First-principles data

crystal, case, method, remark, effective U parameter (correlation energy) [eV]
peroxide-type STH defect (q = +2) in a-InGaZnO4 (3 K/ps quench), "location: within a few Å of O (VBM site), original bonds: Ga 1.82 Å, Zn 1.98 Å, Zn 2.02 Å, Zn 2.11 Å", HSE06 hybrid DFT, "a learned potential made the glass; not checked against measurements, and a related check on crystals missed; a single hole may be bound too weakly; one site in one model", -0.62